First-principles data

Within LDA+U, Ca3MnO4 (C2/m, no. 12) (ε_biax = +1% in the (010) plane) is found to have a volume of 12.6 Å³ per atom.